Computed values

HSE06 on r2SCAN geometries predicts that an H atom (neighbours Zn at 1.76 Å (which has 3 O), In at 1.82 Å (4 O); nearest O at 2.58 and 2.67 Å) at an O vacancy holding one H (charge +1; as H on metal; the missing O was bonded to 3 In and 1 Zn; nearest metals In at 1.8 Å, In at 2.5 Å, In at 2.8 Å, In at 2.9 Å and Zn at 3.0 Å) in low-density amorphous InGaZnO4 (5.53 g/cm³) (remark: such values missed their lab check, which had only other elements; a learned potential made the glass) has a nuclear quadrupole coupling constant C_Q of ²H of 0.067 MHz and an asymmetry parameter of the nuclear quadrupole interaction of 0.26.
r2SCAN + SOC + Boltzmann transport predicts that MgZn2-type Cu2Cd (remark: the same calculation in r2SCAN missed its lab check) has a phonon-limited electrical resistivity along a at 373 K of 8.19 μΩ·cm, a ρ_c(373 K), phonon-limited of 10.7 μΩ·cm and a phonon-limited electrical resistivity at 373 K, averaged over directions of 8.88 μΩ·cm.
ωB97M-V/SMD//B3LYP-D4 with no outer waters gives the aqueous half-reaction [MoO2(OH)2(H2O)] + H⁺ + e⁻ ⇌ [MoO(OH)3(H2O)] (remark: this method missed its lab check; the method's mean absolute error on like measurements is 0.49 V) a standard half-cell reduction potential versus SHE of 0.19 V.
HSE06 (partly with r2SCAN force constants) + T-matrix and Boltzmann transport predicts that N on the O site in corundum (alumina) (neutral, 1 unpaired electron, 1e20 defects/cm³, averaged over directions) (remark: the same calculation in r2SCAN missed its lab check; leaves out scattering by the defect's spin or reorientation) has a k_L (T = 300 K, boundary scattering length 20 nm) of 12.5 W/mK, a k_L (T = 300 K, boundary scattering length 100 nm) of 21.0 W/mK and a k_L (T = 300 K, boundary scattering length 1000 nm) of 30.9 W/mK.
transition-state theory on r2SCAN+rVV10 predicts that the reaction Hf(NMe2)4 → C8H23HfN4* + H* (by C-H scission; Hf(NMe2)4 = tetrakis(dimethylamido)hafnium) at a full inhibitor layer of butanethiol (bound by BuSH → C4H9S* + ½ H2; 5.4 per nm²), less one molecule per cell, on pristine Pt(111) (1.67 nm² cell, gas at 10 Pa) (remark: not checked against measurements; a product has no bond to the surface, and might desorb; an unconfirmed saddle; assumes that the H is carried off; with estimated vibrations) has a lg(r_net / s⁻¹) per site, competing pathways excluded, T = 150 °C of -17.3, a lg(r_net / s⁻¹) per site, competing pathways excluded, T = 250 °C of -15.2 and a lg(r_net / s⁻¹) per site, competing pathways excluded, T = 350 °C of -13.7.
r2SCAN on r2SCAN+rVV10 geometries predicts that the reaction Si-C + H2 → Si-H + H-C of one molecule with one Si-C bond in amorphous SiOCN (hydrogen content 11 at.%, cell composition Si40O40N18C10H14) (at one 1.84 Å bond picked as typical, with the attacked Si bonded to 1 O, 2 N and 1 C, and the leaving C to 2 H and 2 Si at angles of 106°, 113° and 114° to the bond) (remark: barely checked against measurements; the glass is a bond-switching model; other bonds change too; probably about 0.2 eV too low, to judge by coupled cluster on molecules) has a transition state energy E_TS (referenced to the free gas and pristine glass) of 3.33 eV and a transition-state energy above the molecule's lowest state beside the bond of 3.38 eV.
r2SCAN+rVV10 predicts that (3-aminopropyl)triethoxysilane adsorbed on hydroxylated monoclinic HfO2(-111), with 2.3 terminal OH and 2.3 bridging OH per nm² (coverage 0.76 per nm², intact) (remark: partly dissociated, with a bond stretched by over 18%; a bond of the surface opens) has a largest change in carbon-nitrogen bond length on adsorption of 0.019 Å.
optB88-vdW//rev-vdW-DF2 gives the reaction SiHN(CH3)2* → N(CH3)2* + SiH* on W(110) (remark: the same calculation in rev-vdW-DF2 missed its lab check) a forward barrier E_a,fwd, referenced to the adsorbed reactant of 0.28 eV.
CCSD(T)//ωB97X-D3(BJ) predicts that the gas-phase dissociative electron attachment e⁻ + PdO → Pd + O⁻ (remark: not checked against measurements) has a thermochemical reaction threshold ΔE(0 K) of 0.92 eV.
DFT (LDA) predicts that polar orthorhombic (Pca21) Hf0.5Zr0.5O2 with Ge on 6.25% of the cation sites ((111) film at 0% biaxial strain, one quasi-random Hf15Zr15Ge2O64 cell, single domain, axis 1 the long one and 3 along the polarization as counted from fluorite) (remark: not checked against measurements) has a C11 of 360 GPa, a C22 of 391 GPa, a C33 of 389 GPa, a C23 of 138 GPa, a C13 of 118 GPa and a C12 of 145 GPa.
HISS gives an O vacancy with added H and F near the interface of amorphous Al2O3 on amorphous InGaZnO4 (2.0 Å into the amorphous Al2O3 from interface 1) (remark: one site in one model; a lower structure may be missing; not checked against measurements) a passivation energy relative to H2 and F2 molecular reservoirs (negative = exothermic), E_F at midgap of amorphous InGaZnO4 of -5.27 eV and a passivation reaction energy (negative if exothermic) from HF (Fermi level at mid-gap of amorphous InGaZnO4) of -2.23 eV.
PBEsol (partly with r2SCAN force constants) + T-matrix and Boltzmann transport gives the H interstitial in 3C-silicon carbide (space group No. 216) (charge -1, no free-carrier scattering, 1e20 defects/cm³) (remark: the same calculation in r2SCAN missed its lab check on dopants that give free carriers; the defect's scattering is probably a little low; may not be converged in the phonon mesh) a lattice contribution to the thermal conductivity at 200 K of 530 W/mK, a lattice contribution to the thermal conductivity at 400 K of 234 W/mK and a lattice contribution to the thermal conductivity at 600 K of 153 W/mK.
transition-state theory on HSE06-D3(BJ)//r2SCAN+rVV10 with a CCSD(T) cluster correction predicts that the etch step H2O2(g) → H2O (near the surface, with no covalent bond to it) + O (on the site's own Si and its neighbour Si), with the surface's Si-Si parted (the first reaction of H2O2 near the Si-Si back bond of (*Si)(*SiH)2Si(OH)) on H-Si(110) surface with each top Si atom singly terminated (1.25 nm² cell) (remark: r2SCAN+rVV10 missed its lab check on barriers; another bond may react more easily) has a log10 of the elementary-step rate per free surface site in s⁻¹ from the gas at p = 1 Torr and T = 25 °C of -11.7, a log10 of the elementary-step rate per free surface site in s⁻¹ from the gas at p = 1 Torr and T = 250 °C of -5.9, a log10 of the elementary-step rate per free surface site in s⁻¹ from the gas at p = 1 Torr and T = 600 °C of -2.6, a base-10 logarithm of the first-order rate constant in s⁻¹ for reaction of the adsorbed reactant at 25 °C of -5.8, a base-10 logarithm of the first-order rate constant in s⁻¹ for reaction of the adsorbed reactant at 250 °C of 1.9 and a base-10 logarithm of the first-order rate constant in s⁻¹ for reaction of the adsorbed reactant at 600 °C of 6.1.
rev-vdW-DF2 gives atomic I adsorbed on Al-terminated θ-CuAl2(001) (remark: this method missed its lab check on binding energies) a Gibbs adsorption energy within the harmonic approximation at 200 °C and 10 Pa of -1.87 eV, a Gibbs adsorption energy within the harmonic approximation at 300 °C and 10 Pa of -1.66 eV and a Gibbs adsorption energy within the harmonic approximation at 400 °C and 10 Pa of -1.46 eV.
ωB97X-D3(BJ) gives gaseous Rh(iPr-amd) (name: (N,N'-diisopropylacetamidinato)rhodium) (remark: a ground state's spin is unsure) a Hirshfeld charge q(Rh) of 0.13 e and a Hirshfeld charge on the N,N'-diisopropylacetamidinato ligand of -0.13 e.
DFT (LDA) predicts that wurtzite GaN with Mg on 16.7% of the cation sites and Hf on 16.7% of the cation sites ((0001) film at +2% biaxial strain, one quasi-random Ga32Mg8Hf8N48 cell) (remark: the same calculation in r2SCAN+rVV10 missed its lab check) has an ordinary component of the high-frequency dielectric tensor, E ⊥ c of 6.06 and an out-of-plane optical dielectric constant (parallel to c) of 6.26.